DFT results

r2SCAN+D3(BJ) run on SnBrI3 (P21), at p = 2 GPa (remark: doubtful) finished: volume per atom = 37.6 Å3/atom
PET-OMat-S (machine-learned potential) run on barium zinc antimonide BaZn2Sb (P4mm) finished: E_f = -0.23 eV/atom
SCAN run on K2Ba2GaBO6 (Cm) finished: average electron effective mass = 0.60 m0
LDA run on potassium aluminum thallium iodide K2AlTlI6 (R3) finished: average electron effective mass = 0.52 m0
r2SCAN run on W2Mo2Ir3Pt intermetallic (Cmm2) finished: volume per atom = 14.9 Å3/atom
r2SCAN run on scandium gallium aluminum nitride ScGaAl2N4 (Cmmm), biaxially strained by +2% in the (100) plane finished: volume per atom = 9.7 Å3/atom
PET-MAD-S 1.6 (machine-learned potential) run on yttrium aluminum indium oxide Y2AlInO6 (Cm) finished: lowest Γ-point phonon frequency excluding acoustic modes (imaginary reported as negative) = 86.06 1/cm
rVV10 run on HfPtS4 (P-3m1) finished: volume per atom = 21.1 Å3/atom